Relaxed structures from a DFT study of an ordered monolayer of the carboxylic acid C13H23F3O2 (R-COOH → RCOO* + ½ H2, R = 12,12,12-trifluorododecyl) on bare Au(111)

They can include metastable forms, forms that only their symmetry keeps from distorting, and reference structures, such as a clean host or a free molecule. Many lattices were held, and may come from another functional. Learned potentials proposed many of the starting structures, and made any amorphous part.

A slab (12 Au, 13 C, 3 F, 22 H and 2 O atoms), relaxed in rev-vdW-DF2 with the first 6 atoms held:
52
Lattice="0 5.0219 0 -4.3491 -2.5109 0 0 0 42" pbc="T T F"
Au -1.45 -0.837 1
Au -2.899 1.674 1
Au 0 1.674 1
Au -2.899 -1.674 3.367
Au -1.45 0.837 3.367
Au 0 3.348 3.367
Au -2.896 -0.033 5.732
Au -0.025 -0.01 5.767
Au -1.428 2.506 5.77
Au -4.339 -0.912 8.128
Au -2.899 1.616 8.071
Au -1.456 4.113 8.177
O -4.098 -0.72 10.315
O -1.805 -0.696 10.413
C -2.972 -0.587 10.904
H -1.915 1.565 12.235
C -3.089 -0.248 12.386
H -4.091 0.183 12.53
H -3.072 -1.205 12.943
H -1.032 0.2 12.916
C -2.017 0.702 12.92
C -2.384 1.179 14.327
H -3.381 1.664 14.29
H -1.232 3.012 14.281
H -2.508 0.302 14.994
C -1.388 2.149 14.957
H -0.399 1.658 15.053
H -2.828 3.15 16.222
C -1.84 2.659 16.325
H -0.689 4.492 16.294
H -2.005 1.799 17.004
C -0.861 3.635 16.974
H -4.224 0.632 17.091
H -2.317 -0.371 18.21
H -0.169 0.953 18.338
C -1.336 4.15 18.332
C -0.358 0.089 19.004
H -1.522 3.289 19.004
H -3.728 2.096 19.129
H -1.819 1.101 20.241
C -0.85 0.581 20.364
H -4.053 -0.091 20.471
H -1.055 -0.29 21.013
H -3.228 -1.508 21.138
C -4.209 -1.006 21.071
H -1.281 2.447 22.441
C -0.34 1.876 22.476
F -3.423 1.384 22.605
H -0.531 0.973 23.073
C -3.709 0.195 23.248
F -2.503 -0.441 23.426
F -4.165 0.529 24.486

A slab (12 Au, 13 C, 3 F, 22 H and 2 O atoms), relaxed in rev-vdW-DF2 with the first 6 atoms held:
52
Lattice="0 5.0219 0 -4.3491 -2.5109 0 0 0 42" pbc="T T F"
Au -1.45 -0.837 1
Au -2.899 1.674 1
Au 0 1.674 1
Au -2.899 -1.674 3.367
Au -1.45 0.837 3.367
Au 0 3.348 3.367
Au -1.445 2.501 5.738
Au -4.324 -2.496 5.767
Au -2.927 0.009 5.769
Au -1.444 -0.818 8.074
Au -2.891 1.717 8.129
Au -4.347 -0.797 8.177
O -2.619 1.548 10.324
O -0.329 1.538 10.405
C -1.494 1.411 10.904
H -1.426 -0.113 12.353
H -3.704 1.009 12.426
C -1.559 0.987 12.37
H -0.678 1.395 12.894
C -2.869 1.347 13.065
H -2.961 2.449 13.129
H -2.921 -0.373 14.374
C -2.999 0.73 14.456
H -0.809 3.329 14.472
H -2.151 1.044 15.097
C -4.317 1.093 15.138
H -0.029 4.704 15.257
H -0.105 1.833 16.371
C -0.164 2.932 16.496
H -2.326 3.035 16.491
H -3.674 0.691 17.167
C -1.488 3.293 17.167
H -1.542 -0.63 17.304
H -1.642 1.506 18.378
C -1.692 2.604 18.516
H -3.857 2.702 18.536
H -0.851 2.859 19.189
C -3.01 2.969 19.197
H -3.062 -0.953 19.323
H -3.155 1.199 20.441
C -3.184 2.299 20.559
H -1 -0.128 20.68
H -2.322 2.556 21.203
C -0.124 0.196 21.272
H -0.171 1.297 21.329
H -0.232 3.53 22.657
C -0.199 4.629 22.682
F -2.579 -0.305 22.828
H -3.664 2.405 23.271
C -1.401 0.054 23.457
F -1.452 1.421 23.61
F -1.452 -0.484 24.704

A slab (12 Au, 13 C, 3 F, 22 H and 2 O atoms), relaxed in rev-vdW-DF2 with the first 6 atoms held:
52
Lattice="0 5.0219 0 -4.3491 -2.5109 0 0 0 42" pbc="T T F"
Au -1.45 -0.837 1
Au -2.899 1.674 1
Au 0 1.674 1
Au -2.899 -1.674 3.367
Au -1.45 0.837 3.367
Au 0 3.348 3.367
Au -2.89 -0.006 5.739
Au -0.023 0.017 5.77
Au -1.415 2.532 5.763
Au -4.322 -0.752 8.141
Au -2.873 1.71 8.062
Au -1.418 -0.755 8.178
O -4.056 -1.103 10.318
O -1.771 3.824 10.379
C -2.934 -1.447 10.829
H -3.483 1.742 11.633
H -0.939 2.365 12.12
C -3.063 2.677 12.058
H -3.862 -1.939 12.7
C -1.779 2.397 12.831
H -1.853 1.385 13.271
H -1.418 -0.611 13.544
H -3.7 0.611 14.02
C -1.493 3.387 13.957
C -0.211 3.039 14.709
H -2.344 3.402 14.665
H -0.249 1.973 15.007
H -4.301 2.448 15.683
H -2.149 1.21 15.966
C -4.306 1.374 15.954
C -2.995 1.021 16.654
H -0.799 3.757 16.662
H -2.976 -0.069 16.857
H -2.803 2.865 17.774
H -0.607 1.655 17.974
C -2.77 1.774 17.963
C -1.452 1.416 18.648
H -3.61 1.564 18.654
H -1.411 0.32 18.804
H -1.29 3.217 19.845
C -1.263 2.119 19.99
H -3.446 -0.477 20.086
H -2.117 1.88 20.648
C -4.314 -0.785 20.696
H -4.266 -1.885 20.777
H -4.197 0.933 22.042
C -4.22 -0.166 22.091
F -1.837 -0.257 22.189
H -0.742 2.066 22.703
C -3.002 -0.587 22.857
F -2.951 3.077 23.063
F -2.921 0.001 24.08

A slab (28 Au, 26 C, 6 F, 44 H and 4 O atoms), relaxed in rev-vdW-DF2 with the first 14 atoms held:
108
Lattice="-2.8994 10.0437 0 -4.3491 -2.5109 0 0 0 42" pbc="T T F"
Au -4.349 -0.837 1
Au -1.45 -0.837 1
Au -2.899 1.674 1
Au -4.349 4.185 1
Au -1.45 4.185 1
Au -5.799 6.696 1
Au -2.899 6.696 1
Au -2.899 -1.674 3.367
Au -4.349 0.837 3.367
Au -1.45 0.837 3.367
Au -5.799 3.348 3.367
Au -2.899 3.348 3.367
Au -4.349 5.859 3.367
Au -2.899 8.37 3.367
Au -2.925 0.011 5.722
Au -1.452 2.526 5.733
Au -4.376 7.535 5.735
Au -4.344 -2.495 5.803
Au -4.39 2.559 5.779
Au -5.811 5.047 5.758
Au -2.912 5.013 5.784
Au -1.539 -0.847 8.128
Au -2.952 1.655 8.057
Au -2.978 6.733 8.097
Au -4.441 -0.862 8.152
Au -4.44 4.179 8.208
Au -1.556 4.183 8.151
Au -5.877 6.689 8.205
O -4.224 -0.397 10.333
O -5.429 1.55 10.33
O -4.31 4.635 10.438
O -5.531 6.574 10.419
C -4.55 0.747 10.792
C -4.79 5.688 10.966
H -1.864 0.36 11.511
H -3.509 2.296 11.766
C -3.78 1.249 12.002
H -2.303 5.845 12.155
C -2.55 0.428 12.375
C -4.451 5.955 12.435
H -2.85 -0.608 12.615
H -4.555 7.041 12.595
H -4.486 1.309 12.848
H -3.018 4.367 12.785
C -3.065 5.468 12.864
H -5.239 5.47 13.043
H -4.267 -2.421 13.268
H -1.489 2.078 13.277
C -1.832 1.063 13.562
H -4.926 3.267 14.024
C -0.645 0.26 14.087
C -2.719 5.91 14.29
H -2.553 1.214 14.391
H -2.76 7.016 14.351
H -3.895 9.3 14.403
C -5.689 2.919 14.747
H -1.312 4.322 14.71
H -3.904 -0.583 14.928
H -3.491 5.539 14.994
H -5.331 7.419 15.179
C -4.315 -1.555 15.266
H -3.154 3.225 15.819
C -6.106 7.675 15.927
H -0.733 1.203 16.028
C -5.288 3.376 16.151
H -5.311 4.483 16.199
H -6.523 6.709 16.279
H -3.88 1.771 16.516
C -3.9 2.879 16.562
H -2.111 -0.692 16.748
H -1.689 5.534 16.886
H -3.604 7.288 17.117
C -5.461 8.405 17.105
H -1.334 3.18 17.64
H -3.351 -1.346 17.826
C -4.401 7.579 17.829
C -3.474 3.334 17.958
H -3.491 4.441 18.005
H -4.854 6.63 18.181
H -2.071 1.725 18.326
C -2.089 2.833 18.373
H -4.222 2.992 18.699
H -3.303 9.247 18.669
C -3.786 8.313 19.02
H -6.293 4.663 19.107
H -3.882 0.661 19.588
H -4.59 8.629 19.709
C -1.695 3.285 19.779
H -1.705 4.391 19.829
C -2.769 7.463 19.783
H -4.651 -0.843 20.132
H -3.249 6.526 20.116
C -4.68 0.256 20.236
H -2.464 2.947 20.495
H -6.021 6.609 20.694
F -4.511 4.448 21.044
C -6.555 5.693 20.997
F -2.025 0.474 21.522
C -4.409 0.637 21.695
H -3.013 8.511 21.683
H -4.359 1.731 21.816
C -5.591 4.865 21.8
F -3.107 -1.304 22.223
C -3.131 0.069 22.244
H -0.871 2.784 22.346
F -1.815 6.234 22.294
F -5.077 5.548 22.86
F -2.906 0.447 23.533

A slab (28 Au, 26 C, 6 F, 44 H and 4 O atoms), relaxed in rev-vdW-DF2 with the first 14 atoms held:
108
Lattice="-7.2484 2.5109 0 -5.7987 -5.0219 0 0 0 42" pbc="T T F"
Au -8.698 -3.348 1
Au -5.799 -3.348 1
Au -10.148 -0.837 1
Au -7.248 -0.837 1
Au -4.349 -0.837 1
Au -1.45 -0.837 1
Au -5.799 1.674 1
Au -7.248 -4.185 3.367
Au -11.598 -1.674 3.367
Au -8.698 -1.674 3.367
Au -5.799 -1.674 3.367
Au -2.899 -1.674 3.367
Au -7.248 0.837 3.367
Au -4.349 0.837 3.367
Au -8.689 -0.04 5.746
Au -2.893 -0.025 5.696
Au -7.238 2.484 5.744
Au -10.159 -2.525 5.774
Au -7.214 -2.526 5.755
Au -4.329 -2.539 5.777
Au -5.805 -0.001 5.788
Au -8.704 -3.42 8.075
Au -5.792 -3.371 8.11
Au -4.31 -0.853 8.145
Au -7.216 -0.822 8.132
Au -1.465 -0.838 8.109
Au -10.099 -0.829 8.176
Au -5.784 1.661 8.211
O -5.612 -3.555 10.285
O -7.418 -1.183 10.31
O -9.697 -1.218 10.409
O -6.12 1.898 10.457
C -8.533 -1.546 10.814
C -12.337 -2.019 10.923
H -9.196 -3.313 11.798
H -7.438 -2.986 11.899
C -8.435 -2.532 11.979
H -5.264 -2.159 12.233
C -5.016 -4.297 12.431
H -3.591 -2.679 12.37
H -6.026 -4.511 12.834
C -4.603 -2.858 12.774
H -11.585 -2.534 12.87
H -8.316 0.187 13.026
H -6.824 -0.717 13.286
C -8.629 -1.929 13.376
H -9.7 -1.759 13.571
C -7.87 -0.627 13.632
H -8.304 -2.691 14.11
H -4.636 -0.393 14.053
H -3.026 -1.102 14.209
C -4.629 -2.552 14.271
H -5.669 -2.625 14.65
C -4.061 -1.167 14.6
H -4.055 -3.318 14.828
H -7.889 1.896 14.91
H -6.28 1.177 15.044
C -7.903 -0.257 15.114
C -7.313 1.112 15.439
H -8.949 -0.294 15.478
H -7.361 -1.034 15.69
H -4.067 1.314 15.893
H -2.452 0.607 16.018
C -4.057 -0.843 16.096
C -3.481 0.537 16.423
H -5.091 -0.911 16.489
H -3.479 -1.618 16.637
H -5.9 -3.963 16.79
H -11.523 -2.137 16.9
C -7.308 1.409 16.937
C -12.552 -2.236 17.298
H -8.34 1.318 17.33
H -6.72 0.63 17.461
H -9.292 -2.007 17.695
H -7.667 -2.691 17.808
C -3.455 0.861 17.919
C -8.69 -2.771 18.227
H -4.48 0.782 18.331
H -2.855 0.095 18.451
H -5.365 -2.337 18.734
C -5.301 -4.501 18.803
H -3.734 -3.006 18.818
H -6.329 -4.618 19.194
C -4.761 -3.134 19.213
H -11.955 -2.779 19.3
H -8.73 -0.283 19.504
H -7.092 -0.941 19.582
C -8.654 -2.441 19.72
C -8.105 -1.04 20.014
H -9.672 -2.533 20.144
H -8.042 -3.195 20.251
C -4.752 -2.929 20.73
H -3.214 -1.389 20.699
H -4.864 -0.755 20.658
H -5.772 -3.068 21.13
C -4.229 -1.541 21.095
H -11.381 -1.198 21.207
F -1.102 -0.887 21.348
F -6.294 0.87 21.382
C -8.06 -0.755 21.517
C -7.56 0.622 21.873
H -7.404 -1.472 22.033
H -9.058 -0.855 21.969
C -4.161 -1.27 22.578
F -3.709 -0.008 22.838
F -3.322 -2.137 23.232
F -5.38 -1.393 23.193
F -7.507 0.828 23.211

A slab (28 Au, 26 C, 6 F, 44 H and 4 O atoms), relaxed in rev-vdW-DF2 with the first 14 atoms held:
108
Lattice="-2.8994 10.0437 0 -4.3491 -2.5109 0 0 0 42" pbc="T T F"
Au -4.349 -0.837 1
Au -1.45 -0.837 1
Au -2.899 1.674 1
Au -4.349 4.185 1
Au -1.45 4.185 1
Au -5.799 6.696 1
Au -2.899 6.696 1
Au -2.899 -1.674 3.367
Au -4.349 0.837 3.367
Au -1.45 0.837 3.367
Au -5.799 3.348 3.367
Au -2.899 3.348 3.367
Au -4.349 5.859 3.367
Au -2.899 8.37 3.367
Au -4.34 -2.482 5.744
Au -5.771 5.069 5.726
Au -2.879 0.043 5.752
Au -4.343 2.534 5.764
Au -1.477 2.55 5.792
Au -2.855 5.049 5.758
Au -4.339 7.574 5.768
Au -4.322 -0.742 8.078
Au -4.314 4.32 8.133
Au -5.661 6.829 8.129
Au -2.822 6.806 8.111
Au -1.453 -0.685 8.17
Au -2.883 1.807 8.196
Au -1.43 4.327 8.19
O -6.928 6.673 9.965
O -3.285 1.435 10.362
O -1.213 4.178 10.393
H -4.508 6.883 10.696
C -4.43 1.388 10.921
C -6.611 7.134 11.174
C -5.14 7.203 11.543
H -4.891 8.262 11.749
O -0.245 -0.08 11.978
H -4.693 -0.224 12.216
C -4.482 0.857 12.348
H -2.702 6.247 12.449
H -2.335 0.891 12.474
H -5.047 5.282 12.54
H -5.369 1.281 12.845
C -4.842 6.343 12.777
C -3.192 1.035 13.149
C -3.404 6.487 13.272
H -3.125 2.073 13.53
H -3.216 7.543 13.545
H -5.543 6.624 13.585
H -3.164 -0.985 13.894
H -3.261 4.522 14.162
C -3.071 0.039 14.304
H -0.92 0.125 14.29
H -5.309 3.092 14.281
C -3.12 5.577 14.467
H -3.912 0.155 15.016
C -1.735 0.169 15.035
C -1.726 5.745 15.068
H -3.876 5.763 15.256
H -5.948 4.275 15.425
H -1.663 1.171 15.506
H -4.506 8.138 15.63
H -1.579 3.733 15.842
H -6.592 6.664 15.972
H -3.651 2.297 16.087
C -4.401 9.138 16.096
C -1.462 4.77 16.215
C -3.026 9.246 16.753
H -2.29 -0.853 16.872
C -4.435 2.408 16.86
H -2.244 4.897 16.991
H -4.359 -2.297 17.193
H -4.322 3.434 17.259
H -2.861 7.183 17.387
H -4.317 0.37 17.569
H -4.958 5.729 17.729
C -2.771 8.194 17.83
H -2.037 1.377 17.883
C -4.199 1.394 17.978
C -5.752 5.826 18.497
C -2.829 1.513 18.644
H -3.563 8.251 18.6
H -4.989 1.504 18.745
H -5.645 6.851 18.906
H -2.694 2.537 19.04
H -5.623 3.789 19.225
H -2.812 -0.523 19.377
H -3.348 4.815 19.515
H -0.466 0.326 19.642
C -5.513 4.818 19.62
C -2.638 0.496 19.77
C -4.139 4.974 20.271
C -1.241 0.566 20.389
H -6.296 4.936 20.389
H -3.396 0.662 20.556
H -4.023 6.006 20.641
H -1.028 1.575 20.777
H -4.062 2.951 21.092
F -1.574 3.899 21.214
F -4.237 8.352 21.18
C -3.955 3.994 21.43
C -1.06 -0.389 21.54
F -7.023 7.15 22.008
C -2.62 4.099 22.106
H -4.719 4.158 22.206
F -1.877 -0.098 22.593
F -2.405 5.326 22.672
F -2.456 3.17 23.088

A slab (16 Au, 13 C, 3 F, 22 H and 2 O atoms), relaxed in rev-vdW-DF2 with the first 8 atoms held:
56
Lattice="-2.8994 5.0219 0 -4.3491 -2.5109 0 0 0 42" pbc="T T F"
Au -4.349 -0.837 1
Au -1.45 -0.837 1
Au -5.799 1.674 1
Au -2.899 1.674 1
Au -2.899 -1.674 3.367
Au -4.349 0.837 3.367
Au -1.45 0.837 3.367
Au -2.899 3.348 3.367
Au -5.785 -0.019 5.731
Au -4.342 2.528 5.741
Au -2.91 -0.034 5.79
Au -0.008 -0.004 5.756
Au -5.751 1.647 8.092
Au -2.879 1.669 8.094
Au -4.317 -0.848 8.174
Au -4.295 4.151 8.159
O -4.772 -0.997 10.385
O -1.274 -0.616 10.379
C -0.968 0.496 10.926
H -3.471 0.592 11.771
H -2.845 2.229 12.051
C -1.388 0.643 12.379
C -2.827 1.192 12.44
H -5.038 -1.197 12.903
H -1.352 -0.351 12.851
H -5.472 1.115 13.266
H -4.865 2.719 13.676
C -3.386 1.142 13.862
C -4.823 1.656 13.982
H -3.348 0.095 14.223
H -2.732 1.716 14.546
H -3.123 4.047 14.846
H -3.932 -1.911 15.327
C -5.378 1.505 15.4
C -6.803 2.032 15.576
H -5.349 0.434 15.686
H -4.707 2.022 16.114
H -2.2 -0.592 16.468
H -1.517 0.945 17.012
C -2.995 4.329 16.988
C -1.507 -0.145 17.208
H -2.985 3.245 17.22
H -6.655 2.28 17.721
H -4.146 -0.294 18.2
C -2.019 -0.416 18.622
H -3.414 1.239 18.709
H -4.922 3.516 18.806
C -3.413 0.152 18.896
H -1.305 0.007 19.353
F -1.812 2.739 19.842
C -3.842 -0.123 20.341
H -3.947 -1.205 20.522
C -5.145 0.525 20.721
F -5.062 1.895 20.751
H -3.086 0.254 21.051
F -5.578 0.132 21.957

A slab (16 Au, 13 C, 3 F, 22 H and 2 O atoms), relaxed in rev-vdW-DF2 with the first 8 atoms held:
56
Lattice="5.7987 0 0 2.8994 5.0219 0 0 0 42" pbc="T T F"
Au 2.899 1.674 1
Au 5.799 1.674 1
Au 4.349 4.185 1
Au 7.248 4.185 1
Au 1.45 0.837 3.367
Au 4.349 0.837 3.367
Au 2.899 3.348 3.367
Au 5.799 3.348 3.367
Au 5.796 0.034 5.741
Au 4.347 2.555 5.719
Au 7.251 2.551 5.724
Au 2.906 0.012 5.781
Au 2.903 1.769 8.078
Au 5.792 1.793 8.096
Au 4.343 4.315 8.143
Au 7.248 4.304 8.19
O 4.07 4.001 10.345
O 7.592 3.784 10.377
C 2.97 3.568 10.826
H 4.984 1.789 11.524
H 2.457 1.754 11.782
C 3.066 2.643 12.036
C 4.489 2.234 12.408
H 5.084 3.131 12.66
H 2.544 3.126 12.882
H 0.668 0.399 13.15
H 3.953 0.326 13.277
C 4.511 1.239 13.568
C 5.926 0.853 14.004
H 6.491 1.772 14.261
H 3.968 1.665 14.435
H 5.005 4.073 14.8
H 2.482 4.002 14.951
C 3.052 4.921 15.199
C 4.461 4.534 15.647
H 2.129 0.43 15.903
H 5.41 0.362 16.047
H 6.419 2.699 16.448
H 3.9 2.668 16.591
C 4.478 3.58 16.841
C 5.886 3.183 17.29
H 6.462 4.097 17.532
H 3.943 4.048 17.691
H 2.065 1.413 18.218
H 5.344 1.318 18.251
C 5.881 2.253 18.502
C 1.485 1.918 19.012
H 5.304 2.722 19.32
H 2.019 2.855 19.25
F 3.622 0.1 19.928
H 0.958 0.062 20.046
C 1.438 1.032 20.261
C 2.798 0.737 20.834
H 6.65 1.515 21.06
F 3.465 1.871 21.218
F 5.633 4.946 21.929

A slab (16 Au, 13 C, 3 F, 22 H and 2 O atoms), relaxed in rev-vdW-DF2 with the first 8 atoms held:
56
Lattice="-2.8994 5.0219 0 -4.3491 -2.5109 0 0 0 42" pbc="T T F"
Au -4.349 -0.837 1
Au -1.45 -0.837 1
Au -5.799 1.674 1
Au -2.899 1.674 1
Au -2.899 -1.674 3.367
Au -4.349 0.837 3.367
Au -1.45 0.837 3.367
Au -2.899 3.348 3.367
Au -2.919 -0.016 5.737
Au -4.368 2.498 5.737
Au -1.452 2.505 5.744
Au -4.347 -2.505 5.804
Au -2.943 1.637 8.063
Au -4.418 4.136 8.116
Au -4.417 -0.891 8.198
Au -5.872 1.621 8.158
O -4.185 -0.366 10.395
O -5.428 1.556 10.355
C -4.564 0.763 10.854
H -3.656 3.302 11.54
H -2.806 0.943 12.03
C -3.868 1.231 12.13
C -4.016 2.725 12.413
H -5.085 2.976 12.525
H -4.264 0.627 12.967
H -0.205 0.224 13.151
H -2.161 2.929 13.512
C -3.237 3.145 13.658
C -3.415 4.622 14.013
H -1.592 -0.191 14.173
H -3.554 2.526 14.521
H -4.018 -0.38 14.837
H -5.898 2.346 15.088
C -6.978 2.521 15.259
C -4.299 -1.047 15.675
H -1.03 1.636 15.852
H -2.911 4.368 16.101
H -3.499 1.486 16.558
H -2.425 -0.784 16.726
C -3.508 -0.65 16.921
C -3.767 0.787 17.375
H -4.853 0.928 17.549
H -3.756 -1.342 17.746
H -3.014 3.308 18.31
H -1.909 1.045 18.46
C -2.995 1.165 18.639
C -3.283 2.592 19.109
H -4.365 2.715 19.288
H -3.244 0.453 19.449
F -3.983 -2.232 19.997
H -5.772 0.373 20.218
C -2.512 2.936 20.386
C -2.819 4.311 20.917
F -1.24 -0.554 21.244
H -2.751 2.223 21.193
F -6.443 2.095 22.036
